When the transition state of the gas-phase ligand exchange GeH4 + SiCl4 → GeH3Cl + SiHCl3 (singlet path) is calculated with ωB97X-D3(BJ), the Ge-H distance (breaking bond) is 1.80 Å, the Ge-H Mayer bond order (breaking bond) is 0.37, the Si-Cl distance (breaking bond) is 2.21 Å, the Si-Cl Mayer bond order (breaking bond) is 0.81, the Ge-Cl distance (forming bond) is 2.46 Å and the Ge-Cl Mayer bond order (forming bond) is 0.47.
When the transition state in the aqueous oxidation of the Ge-H bond of Ge(SiH3)3-H (a cluster model of SiGe) by H2SO5 (3 further explicit waters, etchant at 1 mol/L, its parts already together, one-step oxidation; at this point: Ge-O forms, H-O forms, Ge-H breaks, O-O breaks and 2 H transfers) is calculated with B3LYP-D4/C-PCM, the Ge-H distance (bond to the leaving group) is 1.634 Å, the magnitude of the imaginary frequency is 787 cm-1, the Ge-O distance (forming bond) is 3.024 Å and the angle between the forming bond and the bond to the leaving group is 10 degrees.
When an intermediate of the gas-phase oxidative addition Rh(MeCp) + GeH4 → RhH(GeH3)(MeCp) (multiplicity = 3, bonds present: both old and new) is calculated with ωB97X-D3(BJ), the Ge-H distance (bond that the reaction breaks) is 1.85 Å, the Ge-H Mayer bond order (bond that the reaction breaks) is 0.38, the Rh-Ge distance (bond that the reaction forms) is 2.44 Å, the Rh-Ge Mayer bond order (bond that the reaction forms) is 0.72, the Rh-H distance (bond that the reaction forms) is 1.63 Å and the Rh-H Mayer bond order (bond that the reaction forms) is 0.61.